ωB97M-V/C-PCM//B3LYP-D4 predicts that the Al–O bond-breaking reaction of the Al2O3 model cluster Al(OH)2(H2O)-OAl(OH)2(H2O) with AcOH in water (3 additional explicit waters, etchant concentration 1 mol/L, via initial coordination of the entering group to the metal) (remark: this method missed its lab check; the change with temperature is unreliable; the metal has fewer neighbors than in many solids, so may react far more easily than its film; the metal may hold too few waters; ωB97M-V's barriers on metals are below measured ones; forms with a further bridge, which can be much lower, were left out) has a log10 of the reaction rate per bond in 1/s from the Eyring equation at 80 °C with 1 M etchant of 5.2.